Computed values

A15 Nb3Ga; r²SCAN; width of the energy window where the principal components of Re ε differ in sign 0.00 eV; CIELAB chroma 5; L* value 81; CIE a* 1; CIELAB yellow-blue coordinate b* 5; smallest eigenvalue of the plasma frequency tensor 4.57 eV
AgAu5Si [P4/mmm]; r²SCAN; width of the energy window where the principal components of Re ε differ in sign 0.00 eV; CIELAB chroma 13; L* value 88; CIE a* 1; CIELAB yellow-blue coordinate b* 13; smallest eigenvalue of the plasma frequency tensor 7.21 eV
Sm9Ga4 [I4/m]; r²SCAN; width of the energy window where the principal components of Re ε differ in sign 0.00 eV; CIELAB chroma 2; L* value 79; CIE a* 1; CIELAB yellow-blue coordinate b* 2; smallest eigenvalue of the plasma frequency tensor 1.51 eV
Au4InSb3 [P-6m2]; r2SCAN+rVV10; width of the energy window where the principal components of Re ε differ in sign 0.00 eV; CIELAB chroma 4; L* value 88; CIE a* -1; CIELAB yellow-blue coordinate b* 3; smallest eigenvalue of the plasma frequency tensor 5.31 eV
Nb2AuAl3 [P4/mmm]; r²SCAN; width of the energy window where the principal components of Re ε differ in sign 0.00 eV; CIELAB chroma 4; L* value 79; CIE a* 1; CIELAB yellow-blue coordinate b* 4; smallest eigenvalue of the plasma frequency tensor 4.24 eV
BaLaCu10 [Pmmm]; r²SCAN; width of the energy window where the principal components of Re ε differ in sign 0.00 eV; CIELAB chroma 7; L* value 77.7; CIE a* 5; CIELAB yellow-blue coordinate b* 4; smallest eigenvalue of the plasma frequency tensor 3.37 eV
Fe2Co3Si [P-3m1]; r²SCAN; width of the energy window where the principal components of Re ε differ in sign 0.00 eV; CIELAB chroma 4; L* value 78; CIE a* 4; CIELAB yellow-blue coordinate b* 2; smallest eigenvalue of the plasma frequency tensor 5.69 eV
Ni8Pd3As4 [Fm-3m]; r²SCAN; width of the energy window where the principal components of Re ε differ in sign 0.00 eV; CIELAB chroma 7; L* value 77; CIE a* 0.00; CIELAB yellow-blue coordinate b* 7; smallest eigenvalue of the plasma frequency tensor 1.19 eV
Sc4Os7Ge6 [Im-3m]; r²SCAN; width of the energy window where the principal components of Re ε differ in sign 0.00 eV; CIELAB chroma 4; L* value 74; CIE a* 4; CIELAB yellow-blue coordinate b* -2; smallest eigenvalue of the plasma frequency tensor 2.43 eV
L12 TiZn3; r²SCAN; width of the energy window where the principal components of Re ε differ in sign 0.00 eV; CIELAB chroma 11; L* value 71; CIE a* 7; CIELAB yellow-blue coordinate b* 8; smallest eigenvalue of the plasma frequency tensor 3.85 eV
NbTe5 [Cmcm]; r²SCAN; width of the energy window where the principal components of Re ε differ in sign 0.02 eV; CIELAB chroma 2; L* value 74; CIE a* -1; CIELAB yellow-blue coordinate b* 1; smallest eigenvalue of the plasma frequency tensor 0.91 eV
Pt5Ag7 [Pm]; r2SCAN+D4; width of the energy window where the principal components of Re ε differ in sign 0.00 eV; CIELAB chroma 5; L* value 82; CIE a* 2; CIELAB yellow-blue coordinate b* 5; smallest eigenvalue of the plasma frequency tensor 4.24 eV